Calculated properties

diamond cubic Si, Zr$_{\mathrm{i}}$, charge +2, spin 1, about C3v symmetry, nucleus: Si with 4 Si at 2.35 Å, 6.12 Å from the atom with the most spin, mean of 6 alike | HSE06 | net unpaired spin inside the atomic Voronoi polyhedron 0.007 electrons | s contribution to the site's PAW-sphere spin magnetisation 0.001 electrons | atomic p spin population ρ$_p$ (PAW sphere) 0.002 electrons